Computed values

formula; symmetry; system; method; remark; result
AgCu4NiBi2; #6; -; LDA; -; near-Fermi-level density of states (DOS, window half-width ≈ 0.2 eV) 0.394 states/eV per atom
PtCoCu2Al6; #156; -; GAM; -; near-Fermi-level density of states (DOS, window half-width ≈ 0.2 eV) 0.242 states/eV per atom
UMn2Ge2; #139; biaxial ε∥ = +1.2%, (001) plane; HSE06; -; "near-Fermi-level density of states (DOS, window half-width ≈ 0.2 eV) 0.310 states/eV per atom; spin polarization near the Fermi level -10.74 %; maximum local spin moment 4.108 μB"
CaCrRh2; P4/mmm; -; r²SCAN-L; -; "near-Fermi-level density of states (DOS, window half-width ≈ 0.2 eV) 0.766 states/eV per atom; mean Fermi velocity ⟨vF⟩ 3.245 10⁵ m/s; spin polarization near the Fermi level 30.23 %; maximum local spin moment 2.359 μB"
Y3PSb2; P-3m1; +1.5% biaxial strain in the (0001) plane; LDA; -; near-Fermi-level density of states (DOS, window half-width ≈ 0.2 eV) 0.165 states/eV per atom
2H-NbTe2; P63/mmc; -; rVV10; -; near-Fermi-level density of states (DOS, window half-width ≈ 0.2 eV) 1.086 states/eV per atom
ScCu5Au4; C2/m; -; r2SCAN; -; near-Fermi-level density of states (DOS, window half-width ≈ 0.2 eV) 0.329 states/eV per atom
Sn2Pb7Si; Cm; -; N12; -; near-Fermi-level density of states (DOS, window half-width ≈ 0.2 eV) 0.241 states/eV per atom
RuNiCu3Al5; #99; -; HSE06; -; near-Fermi-level density of states (DOS, window half-width ≈ 0.2 eV) 0.156 states/eV per atom
Nb4InGaC2; P-6m2; -; optB88-vdW; -; near-Fermi-level density of states (DOS, window half-width ≈ 0.2 eV) 0.459 states/eV per atom
Ni2Si; #225; -; LDA; -; "near-Fermi-level density of states (DOS, window half-width ≈ 0.2 eV) 0.691 states/eV per atom; mean Fermi velocity ⟨vF⟩ 4.465 10⁵ m/s"
MoFeGa; I4mm; -; PBEsol; doubtful; "near-Fermi-level density of states (DOS, window half-width ≈ 0.2 eV) 0.736 states/eV per atom; mean Fermi velocity ⟨vF⟩ 3.015 10⁵ m/s; Voigt–Reuss–Hill shear modulus 100.0 GPa; Hill Young's modulus EH 261.6 GPa; second-order elastic constant C11 342.6 GPa; second-order elastic constant C12 142.9 GPa"
Pt3Ni; #123; uniaxial strain ε = +0.8% along [001]; MS-B86bl; -; "near-Fermi-level density of states (DOS, window half-width ≈ 0.2 eV) 0.948 states/eV per atom; mean Fermi velocity ⟨vF⟩ 4.404 10⁵ m/s; spin polarization near the Fermi level -7.73 %; maximum local spin moment 1.035 μB; energy difference ΔE with respect to the unstrained lattice 0.527 meV/atom; applied uniaxial stress (σ > 0 for tension) 1.698 GPa"
Ni2PtAl3; #156; biaxial ε∥ = +0.5%, (10-10) plane; HSE06; -; "near-Fermi-level density of states (DOS, window half-width ≈ 0.2 eV) 0.336 states/eV per atom; energy difference ΔE with respect to the unstrained lattice 0.245 meV/atom; average in-plane stress (tensile positive) 0.995 GPa"
MnFe5CoNi; #71; -; r²SCAN-L; -; "near-Fermi-level density of states (DOS, window half-width ≈ 0.2 eV) 0.864 states/eV per atom; spin polarization near the Fermi level -15.53 %; maximum local spin moment 2.575 μB"
SrPdNiGa5; #44; sheared by +6.75% between the [100] and [001] axes; PBEsol; -; "near-Fermi-level density of states (DOS, window half-width ≈ 0.2 eV) 0.306 states/eV per atom; energy difference ΔE with respect to the unstrained lattice 10.04 meV/atom; shear stress component 2.708 GPa"
Hf3Sc2In3; #71; -; PBEsol; -; "near-Fermi-level density of states (DOS, window half-width ≈ 0.2 eV) 0.753 states/eV per atom; Voigt–Reuss–Hill shear modulus 48.47 GPa; Hill Young's modulus EH 124.4 GPa; ν (Hill average) 0.283; longitudinal sound speed in the polycrystalline material 4.122 km s⁻¹; polycrystalline transverse sound velocity 2.266 km s⁻¹"
Pd7PbSb2; #69; -; r²SCAN+SOC; -; near-Fermi-level density of states (DOS, window half-width ≈ 0.2 eV) 0.304 states/eV per atom
Si2CGe; #12; -; HSE06; doubtful: a label or description may not fit the structure that was computed; near-Fermi-level density of states (DOS, window half-width ≈ 0.2 eV) 0.187 states/eV per atom
Ta3Ti2W3; #71; uniaxial strain ε = -0.8% along [001]; r2SCAN; -; "near-Fermi-level density of states (DOS, window half-width ≈ 0.2 eV) 1.007 states/eV per atom; energy difference ΔE with respect to the unstrained lattice 0.668 meV/atom; applied uniaxial stress (σ > 0 for tension) -1.522 GPa"
WP2; Cmc21; +3.6% shear strain between [100] and [001]; TM; -; near-Fermi-level density of states (DOS, window half-width ≈ 0.2 eV) 0.181 states/eV per atom
TaCu3; #225; -; r²SCAN+SOC; -; "near-Fermi-level density of states (DOS, window half-width ≈ 0.2 eV) 0.370 states/eV per atom; mean Fermi velocity ⟨vF⟩ 4.424 10⁵ m/s"
Ni2CuAl; P4/mmm; -; HSE06; -; "near-Fermi-level density of states (DOS, window half-width ≈ 0.2 eV) 0.176 states/eV per atom; mean Fermi velocity ⟨vF⟩ 6.428 10⁵ m/s; Voigt–Reuss–Hill shear modulus 78.86 GPa; Hill Young's modulus EH 205.6 GPa; second-order elastic constant C11 258.0 GPa; second-order elastic constant C12 104.7 GPa"
NbRu2Cu; #123; -; optB88-vdW; -; "near-Fermi-level density of states (DOS, window half-width ≈ 0.2 eV) 1.075 states/eV per atom; mean Fermi velocity ⟨vF⟩ 3.141 10⁵ m/s"